Simulation summary

formula & symmetry & method & remark & surface energy [J/m²] \\
\hline
CsI4Y (130) & C2/c, no. 15 & r²SCAN+rVV10 & perhaps lowered by a distortion & 0.09 \\